Simulation summary

Crystal  Space group  Functional  Remark  Formation energy per atom [eV atom⁻¹]
GeCP₂H₅I₃  Amm2, no. 38  PET-OMAD-S (machine-learned potential)  doubtful: it relaxed to a cell whose proportions differ from the given one's by over 8%  0.07